DFT results

compound & symmetry & system & theory & remark & surface energy [J/m²] \\
\hline
N$_{2}$Sc$_{3}$Si (20$\bar{2}$1) surface & P6$_{3}$/mmc, hexagonal & - & r²SCAN & - & 1.53 \\
Be$_{5}$Te$_{6}$Zn (11$\bar{2}$0) surface & P3m1, trigonal & - & r²SCAN & - & 0.36 \\
CuF$_{6}$NO (001) surface & C2, monoclinic & - & r2SCAN+U+rVV10 & perhaps lowered by a distortion & 0.05 \\
ordered InAs$_{0.125}$P$_{0.875}$ (331) surface & F$\bar{4}$3m, cubic & - & r2SCAN+rVV10 & may be polar & 1.00 \\
CsO$_{6}$SbTi$_{2}$ (0001) surface & R3, rhombohedral & - & r²SCAN & - & 0.23 \\
Ca$_{2}$O$_{9}$Sr$_{6}$Y (01$\bar{1}$6) surface & P$\bar{3}$m1, trigonal & - & r2SCAN+rVV10 & - & 0.70 \\
TiCr2SiB4 & Pmmm & (111) surface & r²SCAN & - & 2.31 \\
Nb$_{2}$O$_{3}$Re (001) surface & P4/mmm, tetragonal & - & r²SCAN & - & 1.60 \\